Calculated properties

When YNi2GeSb (I4mm) is calculated with r2SCAN meta-GGA, the crystallographic density Dx is 7.548 g cm⁻³, the ⟨dNN⟩ is 2.516 Å, the cell length a is 4.148 Å, the lattice parameter c is 10.25 Å and the average Sb-site bond length (5 nearest neighbors) is 2.529 Å.
We ran r2SCAN meta-GGA on monoclinic ordered PtSi0.25Ge0.75 (Pm) and found that its crystallographic density Dx is 13.23 g cm⁻³, its ⟨dNN⟩ is 2.461 Å, its cell length a is 5.752 Å, its b-axis lattice constant is 3.671 Å, its lattice parameter c is 6.100 Å and its conventional unit cell angle β is 90.19 degrees.
When orthorhombic MgPt5 (Cmmm) is calculated with r2SCAN meta-GGA, the crystallographic density Dx is 18.20 g cm⁻³, the ⟨dNN⟩ is 2.746 Å, the cell length a is 3.933 Å, the b-axis lattice constant is 11.93 Å, the lattice parameter c is 3.888 Å and the average Pt-site bond length (12 nearest neighbors) is 2.783 Å.
When orthorhombic Cu2In (Cmcm) is calculated with r2SCAN meta-GGA, the crystallographic density Dx is 8.946 g cm⁻³, the ⟨dNN⟩ is 2.580 Å, the cell length a is 8.823 Å, the b-axis lattice constant is 4.726 Å, the lattice parameter c is 4.307 Å and the closest interatomic contact involving copper is 2.521 Å.
When MgZrPd2 (Fm-3m) is calculated with r2SCAN meta-GGA, the crystallographic density Dx is 7.875 g cm⁻³, the ⟨dNN⟩ is 2.823 Å, the cell length a is 6.519 Å and the average Zr-site bond length (8 nearest neighbors) is 2.823 Å.
When zinc-blende ZnSe (F-43m) (+1% uniaxial strain along [110]) is calculated with r2SCAN meta-GGA, the crystallographic density Dx is 5.253 g cm⁻³, the ⟨dNN⟩ is 2.454 Å, the shortest bond length from Se to its first coordination sphere is 2.454 Å, the maximum first-shell bond length around selenium is 2.459 Å and the average transverse strain is -0.297 %. In the lab, unstrained ZnSe (F-43m) shows a density of 5.266 g/cm³.
We ran r2SCAN meta-GGA on Sc3AlN4 (C2/m) and found that its crystallographic density Dx is 4.249 g cm⁻³, its ⟨dNN⟩ is 2.164 Å, its cell length a is 10.29 Å, its b-axis lattice constant is 3.107 Å, its lattice parameter c is 5.403 Å and its conventional unit cell angle β is 99.62 degrees.
When Sn6AsP5 (Cm) is calculated with r2SCAN+rVV10, the crystallographic density Dx is 5.027 g cm⁻³, the ⟨dNN⟩ is 2.557 Å, the cell length a is 16.16 Å, the b-axis lattice constant is 3.957 Å, the lattice parameter c is 9.824 Å and the conventional unit cell angle β is 97.92 degrees.
When Bi4Se4I3Br (Cm) is calculated with r2SCAN+D3(BJ), the crystallographic density Dx is 6.347 g cm⁻³, the ⟨dNN⟩ is 2.934 Å, the cell length a is 13.43 Å, the b-axis lattice constant is 8.402 Å, the lattice parameter c is 9.887 Å and the conventional unit cell angle β is 130.9 degrees.
When trigonal ZnTe (zinc telluride) (P3m1) is calculated with HSE06 hybrid DFT, the crystallographic density Dx is 5.522 g cm⁻³, the ⟨dNN⟩ is 2.660 Å, the cell length a is 4.344 Å, the lattice parameter c is 35.52 Å and the average Te-site bond length (4 nearest neighbors) is 2.661 Å. As measured, ZnTe (zincblende, F-43m) has a density of 5.64 g/cm³.
When monoclinic In2AlAs3 (Cm) is calculated with DFT (PBEsol), the crystallographic density Dx is 6.113 g cm⁻³, the ⟨dNN⟩ is 2.625 Å, the cell length a is 5.568 Å, the b-axis lattice constant is 5.560 Å, the lattice parameter c is 8.448 Å and the conventional unit cell angle β is 90.03 degrees.
We ran r2SCAN meta-GGA on orthorhombic CuGe2Bi3 (Imm2) and found that its crystallographic density Dx is 7.493 g cm⁻³, its ⟨dNN⟩ is 2.654 Å, its cell length a is 4.459 Å, its b-axis lattice constant is 13.25 Å, its lattice parameter c is 6.271 Å and its average Bi-site bond length (4 nearest neighbors) is 2.722 Å.
We ran r2SCAN meta-GGA on rhombohedral TlAlPAs (R3m) and found that its crystallographic density Dx is 5.596 g cm⁻³, its ⟨dNN⟩ is 2.444 Å, its cell length a is 4.141 Å, its lattice parameter c is 20.22 Å and its average Tl-site bond length (4 nearest neighbors) is 2.605 Å.
We ran r2SCAN meta-GGA on tetragonal Si5Sn (I-4m2) and found that its crystallographic density Dx is 3.223 g cm⁻³, its ⟨dNN⟩ is 2.408 Å, its cell length a is 3.969 Å, its lattice parameter c is 16.95 Å and its average Sn-site bond length (4 nearest neighbors) is 2.549 Å.
We ran r2SCAN meta-GGA on hexagonal Mg5Si (P-62m) and found that its crystallographic density Dx is 2.002 g cm⁻³, its ⟨dNN⟩ is 3.012 Å, its cell length a is 5.306 Å, its lattice parameter c is 5.088 Å and its average Mg-site bond length (12 nearest neighbors) is 3.085 Å.
We ran DFT (PBEsol) on CoNi5 (P-62m) and found that its crystallographic density Dx is 9.366 g cm⁻³, its ⟨dNN⟩ is 2.448 Å, its cell length a is 4.247 Å, its lattice parameter c is 4.001 Å and its average Ni-site bond length (12 nearest neighbors) is 2.451 Å.
When monoclinic ordered LaAl0.5In0.5O3 (P21/c) is calculated with r2SCAN meta-GGA, the crystallographic density Dx is 6.848 g cm⁻³, the ⟨dNN⟩ is 2.043 Å, the cell length a is 5.591 Å, the b-axis lattice constant is 5.634 Å, the lattice parameter c is 9.676 Å and the conventional unit cell angle β is 124.9 degrees.
We ran r2SCAN meta-GGA on CsCuC2 (P4/mmm) and found that its crystallographic density Dx is 3.242 g cm⁻³, its ⟨dNN⟩ is 1.943 Å, its cell length a is 4.799 Å, its lattice parameter c is 4.904 Å and its average Cs-site bond length (8 nearest neighbors) is 3.450 Å.
When rhombohedral Ga4AlP2Bi3 (R3m) is calculated with r2SCAN meta-GGA, the crystallographic density Dx is 6.123 g cm⁻³, the ⟨dNN⟩ is 2.516 Å, the cell length a is 4.229 Å, the lattice parameter c is 52.25 Å and the average Bi-site bond length (4 nearest neighbors) is 2.680 Å.
When cubic NaBi2 (Fd-3m) is calculated with r2SCAN meta-GGA, the crystallographic density Dx is 7.108 g cm⁻³, the ⟨dNN⟩ is 3.506 Å, the cell length a is 9.376 Å and the average Na-site bond length (16 nearest neighbors) is 3.930 Å.
We ran r2SCAN meta-GGA on zinc-blende GaAs (F-43m) and found that its crystallographic density Dx is 5.280 g cm⁻³, its ⟨dNN⟩ is 2.454 Å, its cell length a is 5.667 Å and its average distance between As and its 4 nearest neighbours is 2.454 Å. In experiments on it, the density is 5.32 g/cm³ (semi-insulating) and a = 5.653 Å (zincblende, 300 K).
We ran r2SCAN meta-GGA on rhombohedral CdTlAs3O6 (R3) and found that its crystallographic density Dx is 4.889 g cm⁻³, its ⟨dNN⟩ is 1.857 Å, its cell length a is 9.843 Å, its lattice parameter c is 7.743 Å and its average As-site bond length (2 nearest neighbors) is 1.739 Å.
When cubic TiPtSi (F-43m) (+1% biaxial strain in the (110) plane) is calculated with r2SCAN meta-GGA, the crystallographic density Dx is 8.796 g cm⁻³, the ⟨dNN⟩ is 2.543 Å, the shortest bond length from Ti to its first coordination sphere is 2.545 Å, the maximum first-shell bond length around titanium is 2.559 Å and the ε⊥ (normal to the (110) plane) is -0.816 %.
We ran HSE06 hybrid DFT on cubic InNbO4 (indium niobate) (F-43m) and found that its crystallographic density Dx is 2.581 g cm⁻³, its ⟨dNN⟩ is 1.857 Å, its cell length a is 8.876 Å and its average In-site bond length (4 nearest neighbors) is 2.019 Å.
When rhombohedral BaSr2W2O9 (R3m) is calculated with r2SCAN meta-GGA, the crystallographic density Dx is 7.323 g cm⁻³, the ⟨dNN⟩ is 2.062 Å, the cell length a is 5.616 Å, the lattice parameter c is 20.53 Å, the average distance between Ba and its 12 nearest neighbours is 2.848 Å and the average distance between Sr and its 12 nearest neighbours is 2.804 Å.
We ran r2SCAN meta-GGA on orthorhombic V3GaN (Cmcm) and found that its crystallographic density Dx is 6.686 g cm⁻³, its ⟨dNN⟩ is 2.103 Å, its cell length a is 2.965 Å, its b-axis lattice constant is 10.14 Å, its lattice parameter c is 7.818 Å and its average distance between V and its 2 nearest neighbours is 1.989 Å.
When trigonal WHfVO6 (P312) is calculated with DFT (PBEsol) (remark: not the ground state), the crystallographic density Dx is 8.637 g cm⁻³, the ⟨dNN⟩ is 1.972 Å, the cell length a is 5.036 Å, the lattice parameter c is 4.457 Å and the average V-site bond length (6 nearest neighbors) is 2.017 Å.
We ran HSE06 hybrid DFT on HgTiO3 (R-3) and found that its crystallographic density Dx is 8.009 g cm⁻³, its ⟨dNN⟩ is 1.960 Å, its cell length a is 5.281 Å, its lattice parameter c is 15.27 Å and its average distance between Hg and its 6 nearest neighbours is 2.407 Å.
We ran r2SCAN meta-GGA on orthorhombic LaZnGaAl2 (Imm2) and found that its crystallographic density Dx is 5.389 g cm⁻³, its ⟨dNN⟩ is 2.682 Å, its cell length a is 4.320 Å, its b-axis lattice constant is 4.355 Å, its lattice parameter c is 10.74 Å and its average Zn-site bond length (5 nearest neighbors) is 2.557 Å.
We ran r2SCAN meta-GGA on tetragonal AlLaZnIn2 (I4mm) and found that its crystallographic density Dx is 6.573 g cm⁻³, its ⟨dNN⟩ is 2.756 Å, its cell length a is 4.552 Å, its lattice parameter c is 11.24 Å and its avg. 1NN shell distance (Al site) is 2.423 Å.
We ran HSE06 hybrid DFT on rhombohedral Pb3Nb2O8 (R-3m) and found that its crystallographic density Dx is 7.308 g cm⁻³, its ⟨dNN⟩ is 1.982 Å, its cell length a is 6.061 Å, its lattice parameter c is 20.04 Å and its avg. 1NN shell distance (Pb site) is 2.539 Å.
When tetragonal LiYO2 (I41/amd) is calculated with HSE06 hybrid DFT, the crystallographic density Dx is 4.168 g cm⁻³, the ⟨dNN⟩ is 2.224 Å, the cell length a is 4.403 Å, the lattice parameter c is 10.51 Å and the average O-site bond length (6 nearest neighbors) is 2.359 Å. When it is measured, a = 4.44, c = 10.3 Å (tetragonal, powder, metastable, quenched from above 900 C). When LiYO2 (phase not stated) is measured, the density is 4.12 g/cm³.